Calculated properties

Sr₂₄Ca₇MnO₃₂ [R3m, #160]
functional: PBE0
density: 4.67 g/cm³
energy above competing phases: 39 meV/atom

Ca₆Sn₂O [Fm-3m, #225]
functional: r2SCAN+rVV10
density: 3.50 g/cm³
energy above competing phases: 27 meV/atom
cohesive energy: 3.82 eV/atom

BaIrZn2 [Cmcm]
functional: DFT (r2SCAN)
density: 8.30 g/cm³
energy above competing phases: 51 meV/atom
cohesive energy: 3.36 eV/atom
states at Fermi level: 0.66 per eV per atom

TaV [P6₃/mmc, #194]
functional: DFT (r2SCAN)
density: 12.22 g/cm³
energy above competing phases: 22 meV/atom
cohesive energy: 6.35 eV/atom
states at Fermi level: 0.64 per eV per atom

Lu₂AuZn [Fm-3m, #225]
functional: DFT (r2SCAN)
density: 11.99 g/cm³
energy above competing phases: 8 meV/atom
states at Fermi level: 0.55 per eV per atom

Y₂S [R-3m, #166]
functional: DFT (r2SCAN)
density: 4.46 g/cm³
energy above competing phases: 39 meV/atom
cohesive energy: 5.21 eV/atom
states at Fermi level: 0.56 per eV per atom

K₂C₂O₄ [Pbam, #55]
functional: r2SCAN+rVV10
density: 2.50 g/cm³
energy above competing phases: 33 meV/atom
cohesive energy: 5.28 eV/atom

Ba₆In₅N [R-3c, #167]
functional: r2SCAN+rVV10
density: 5.47 g/cm³
energy above competing phases: -16 meV/atom
cohesive energy: 3.26 eV/atom
states at Fermi level: 0.60 per eV per atom

Ni₂Te₃O₈ [C2/c, #15]
functional: r2SCAN+U
density: 5.64 g/cm³
energy above competing phases: -19 meV/atom

Zr₃TlS [Cmcm, #63]
functional: DFT (r2SCAN)
density: 7.98 g/cm³
energy above competing phases: 9 meV/atom
cohesive energy: 5.29 eV/atom
states at Fermi level: 0.65 per eV per atom

PdSnSe [P2₁3, #198]
functional: r2SCAN+rVV10
density: 8.06 g/cm³
energy above competing phases: 10 meV/atom
cohesive energy: 4.04 eV/atom
states at Fermi level: 0.12 per eV per atom

AcAlO3 [Pm-3m]
functional: r2SCAN+rVV10
density: 8.77 g/cm³
energy above competing phases: -145 meV/atom
cohesive energy: 6.91 eV/atom

SnSiSe2 [Pmc21]
functional: optB86b-vdW
density: 5.27 g/cm³
energy above competing phases: 137 meV/atom

Ba3(BO3)2 [R-3c]
functional: DFT (r2SCAN)
density: 4.98 g/cm³
energy above competing phases: 7 meV/atom
cohesive energy: 6.25 eV/atom

AgInSnSe₄ [I-4, #82]
functional: r2SCAN+rVV10
density: 5.59 g/cm³
energy above competing phases: 5 meV/atom
cohesive energy: 3.32 eV/atom

Ba(AsF₆)(BF₄) [Pnma, #62]
functional: DFT (r2SCAN)
density: 3.44 g/cm³
energy above competing phases: -18 meV/atom
cohesive energy: 4.61 eV/atom

K₁₆Na₁₆TiO₃(TeO₃)₁₅ [P3, #143]
functional: DFT (r2SCAN)
density: 3.66 g/cm³
energy above competing phases: 59 meV/atom
cohesive energy: 3.78 eV/atom

Rb₃Mg₂Cl₇ [I4/mmm, #139]
functional: r2SCAN+rVV10
density: 2.87 g/cm³
energy above competing phases: -1 meV/atom
cohesive energy: 3.59 eV/atom

Cs₂HfS₃ [Cmcm, #63]
functional: DFT (r2SCAN)
density: 4.44 g/cm³
energy above competing phases: -79 meV/atom
cohesive energy: 4.54 eV/atom

C36 MgNi2 [P63/mmc]
functional: DFT (r2SCAN)
density: 6.14 g/cm³
energy above competing phases: -66 meV/atom
cohesive energy: 3.84 eV/atom
states at Fermi level: 0.75 per eV per atom

Sc4Ir7Ga6 [Im-3m]
functional: r2SCAN+rVV10
density: 12.04 g/cm³
energy above competing phases: 20 meV/atom
cohesive energy: 6.00 eV/atom
states at Fermi level: 0.36 per eV per atom

D024 ZrPd3 [P63/mmc]
functional: DFT (r2SCAN)
density: 10.64 g/cm³
energy above competing phases: -140 meV/atom
cohesive energy: 5.34 eV/atom
states at Fermi level: 0.19 per eV per atom

Y₁₆Bi₁₅RuO₄₈ [P1, #1]
functional: DFT (r2SCAN)
density: 7.12 g/cm³
energy above competing phases: 89 meV/atom
cohesive energy: 5.54 eV/atom

LaMgNi₂ [Pnma, #62]
functional: DFT (r2SCAN)
density: 5.98 g/cm³
energy above competing phases: 35 meV/atom
cohesive energy: 3.94 eV/atom
states at Fermi level: 0.65 per eV per atom

Ba₂PCl [R-3m, #166]
functional: DFT (r2SCAN)
density: 3.98 g/cm³
energy above competing phases: -53 meV/atom
cohesive energy: 4.15 eV/atom
experiment: density 4.01 g/cm³ (anti-α-NaFeO2 type)

SrGa₅ [P6/mmm, #191]
functional: r2SCAN+rVV10
density: 5.84 g/cm³
energy above competing phases: 176 meV/atom
cohesive energy: 3.08 eV/atom
states at Fermi level: 0.31 per eV per atom

Ba5(AsO4)3F [P63/m]
functional: r2SCAN+rVV10
density: 5.09 g/cm³
energy above competing phases: 13 meV/atom
cohesive energy: 5.33 eV/atom

CaPt₃Al₂ [P6/mmm, #191]
functional: DFT (r2SCAN)
density: 10.67 g/cm³
energy above competing phases: 9 meV/atom
cohesive energy: 5.50 eV/atom
states at Fermi level: 0.21 per eV per atom

CsBa2Nb3O10 [P4/mmm]
functional: DFT (r2SCAN)
density: 5.63 g/cm³
energy above competing phases: -9 meV/atom
cohesive energy: 6.33 eV/atom

TbCoO₃ [Pnma, #62]
functional: r2SCAN+rVV10
density: 8.65 g/cm³
energy above competing phases: -40 meV/atom

Ta2Pd5Pt5 [C2/m]
functional: DFT (r2SCAN)
density: 16.88 g/cm³
energy above competing phases: -12 meV/atom
cohesive energy: 5.94 eV/atom
states at Fermi level: 0.45 per eV per atom

CsPr(CO₃)₂ [C2/c, #15]
functional: r2SCAN+rVV10
density: 4.31 g/cm³
energy above competing phases: 16 meV/atom